orthorhombic C4 Pb1 Si3 [Pmm2, no. 25]; GFN1-xTB (tight binding); hole effective mass (harmonic mean over directions) 1.342 mₑ; arithmetic mean of the Voigt and Reuss shear moduli 112.9 GPa; Hill-averaged Young's modulus 279.7 GPa; Poisson's ratio from the Hill-averaged bulk and shear moduli 0.239; longitudinal sound velocity v_l (polycrystalline) 7.621 km s⁻¹
rhombohedral ordered In1.5Ga0.5O3 [R3, no. 146], +3% shear, axes [11-20] and [0001]; PBE (remark: doubtful); hole effective mass (harmonic mean over directions) 1.635 mₑ
tetragonal N8 Si5 Zr1 [I-4, no. 82], using the GeSi5N8 cell parameters; PBE (remark: doubtful); hole effective mass (harmonic mean over directions) 1.545 mₑ
trigonal Sr1 Te2 Zn1 [P3m1, no. 156], P = 0.5 GPa; LDA; hole effective mass (harmonic mean over directions) 0.622 mₑ